Calculated properties

* La-Ir-Pd-Ga compound LaIrPdGa2 in P4/nmm: DFT (r2SCAN) mean net atomic charge of La from Bader analysis 1.64 e, mean net atomic charge of Ir from Bader analysis -1.52 e, mean net atomic charge of Pd from Bader analysis -0.76 e, mean net atomic charge of Ga from Bader analysis 0.32 e
* indium aluminum chloride InAl2Cl8 in C2/m: r2SCAN+rVV10 mean net atomic charge of In from Bader analysis 1.30 e, mean net atomic charge of Al from Bader analysis 2.45 e, mean net atomic charge of Cl from Bader analysis -0.78 e
* C10H5N3O2 in Pna21: r2SCAN+rVV10 mean net atomic charge of C from Bader analysis 0.24 e, mean net atomic charge of H from Bader analysis 0.13 e, mean net atomic charge of O from Bader analysis -0.48 e, mean net atomic charge of N from Bader analysis -0.70 e
* BaFe2(PO4)2 in P3121: r2SCAN+U mean net atomic charge of Ba from Bader analysis 1.72 e, mean net atomic charge of Fe from Bader analysis 1.50 e, mean net atomic charge of P from Bader analysis 3.87 e, mean net atomic charge of O from Bader analysis -1.56 e
* palladium bismuth selenide Pd3Bi2Se2 in I213: DFT (r2SCAN) mean net atomic charge of Pd from Bader analysis -0.18 e, mean net atomic charge of Bi from Bader analysis 0.63 e, mean net atomic charge of Se from Bader analysis -0.36 e
* BaCrSe2F in P21/m: DFT (r2SCAN) mean net atomic charge of Ba from Bader analysis 1.56 e, mean net atomic charge of Cr from Bader analysis 1.41 e, mean net atomic charge of Se from Bader analysis -1.07 e, mean net atomic charge of F from Bader analysis -0.82 e
* La-Zn-Al compound LaZn2Al in Cmcm: DFT (r2SCAN) mean net atomic charge of La from Bader analysis 1.30 e, mean net atomic charge of Zn from Bader analysis -0.60 e, mean net atomic charge of Al from Bader analysis -0.10 e
* rhodium telluride RhTe2 in C2/m: DFT (r2SCAN) mean net atomic charge of Rh from Bader analysis -0.19 e, mean net atomic charge of Te from Bader analysis 0.10 e
* Ba3P3I2 in Pnma: r2SCAN+rVV10 mean net atomic charge of Ba from Bader analysis 1.41 e, mean net atomic charge of P from Bader analysis -0.89 e, mean net atomic charge of I from Bader analysis -0.78 e
* CaTiO3 in Imma: DFT (r2SCAN) mean net atomic charge of Ca from Bader analysis 1.61 e, mean net atomic charge of Ti from Bader analysis 2.34 e, mean net atomic charge of O from Bader analysis -1.32 e
* lanthanum yttrium selenide LaY3Se4 in P63/mmc: r2SCAN+rVV10 mean net atomic charge of La from Bader analysis 1.30 e, mean net atomic charge of Y from Bader analysis 1.71 e, mean net atomic charge of Se from Bader analysis -1.61 e
* sodium gallium tungsten oxide NaGaW2O8 in P2/c: DFT (r2SCAN) mean net atomic charge of Na from Bader analysis 0.90 e, mean net atomic charge of Ga from Bader analysis 2.05 e, mean net atomic charge of W from Bader analysis 3.11 e, mean net atomic charge of O from Bader analysis -1.15 e
* Sr16Mn8O29 in P1: r2SCAN+U mean net atomic charge of Sr from Bader analysis 1.58 e, mean net atomic charge of Mn from Bader analysis 1.76 e, mean net atomic charge of O from Bader analysis -1.36 e
* titanium molybdenum arsenide TiMoAs2 in P-3m1: DFT (r2SCAN) mean net atomic charge of Ti from Bader analysis 1.36 e, mean net atomic charge of Mo from Bader analysis 0.79 e, mean net atomic charge of As from Bader analysis -1.07 e
* La4SiAs2 in I-42d: r2SCAN+rVV10 mean net atomic charge of La from Bader analysis 1.36 e, mean net atomic charge of Si from Bader analysis -1.90 e, mean net atomic charge of As from Bader analysis -1.76 e
* Sc2ZrNi4Ge2Si2 in Immm: DFT (r2SCAN) mean net atomic charge of Sc from Bader analysis 1.57 e, mean net atomic charge of Zr from Bader analysis 1.59 e, mean net atomic charge of Ni from Bader analysis -0.47 e, mean net atomic charge of Ge from Bader analysis -0.46 e, mean net atomic charge of Si from Bader analysis -0.96 e
* C19H16N2 in P-1: r2SCAN+rVV10 mean net atomic charge of C from Bader analysis 0.09 e, mean net atomic charge of H from Bader analysis 0.07 e, mean net atomic charge of N from Bader analysis -1.35 e
* Zr-Nb-Cu compound Zr3NbCu2 in P4/mmm: DFT (r2SCAN) mean net atomic charge of Zr from Bader analysis 1.06 e, mean net atomic charge of Nb from Bader analysis -0.73 e, mean net atomic charge of Cu from Bader analysis -1.23 e
* Ti-V-Rh compound Ti6VRh5 in Cmmm: DFT (r2SCAN) mean net atomic charge of Ti from Bader analysis 1.33 e, mean net atomic charge of V from Bader analysis -0.10 e, mean net atomic charge of Rh from Bader analysis -1.58 e
* indium gallium chloride InGa2Cl7 in Pna21: r2SCAN+rVV10 mean net atomic charge of In from Bader analysis 0.85 e, mean net atomic charge of Ga from Bader analysis 1.65 e, mean net atomic charge of Cl from Bader analysis -0.59 e
* SrCrF4 in C2/c: r2SCAN+U mean net atomic charge of Sr from Bader analysis 1.73 e, mean net atomic charge of Cr from Bader analysis 1.58 e, mean net atomic charge of F from Bader analysis -0.83 e
* lanthanum zinc silicide La2ZnSi3 in P-6m2: DFT (r2SCAN) mean net atomic charge of La from Bader analysis 1.43 e, mean net atomic charge of Zn from Bader analysis -0.37 e, mean net atomic charge of Si from Bader analysis -0.83 e
* Ba-Mg-Ag-Ga compound BaMgAgGa2 in Imm2: DFT (r2SCAN) mean net atomic charge of Ba from Bader analysis 1.22 e, mean net atomic charge of Mg from Bader analysis 1.42 e, mean net atomic charge of Ag from Bader analysis -1.09 e, mean net atomic charge of Ga from Bader analysis -0.77 e
* thallium beryllium fluoride TlBe2F5 in C2/c: DFT (r2SCAN) mean net atomic charge of Tl from Bader analysis 0.92 e, mean net atomic charge of Be from Bader analysis 1.78 e, mean net atomic charge of F from Bader analysis -0.90 e